Computed values

With revPBE, we obtain for Ag2MnSi in Fm-3m, #225 (remark: doubtful: the cell is unstable against strain in DFT) an elastic stiffness constant C11 of 79.66 GPa, an elastic stiffness constant C12 of 92.79 GPa and an elastic stiffness constant C44 of 44.58 GPa.
Calculations on BiCd2Cl in R-3m, #166 with rSCAN yield a DOS within ~0.2 eV of EF of 0.298 states/eV per atom and a Fermi-surface average of vF of 7.130 10⁵ m/s.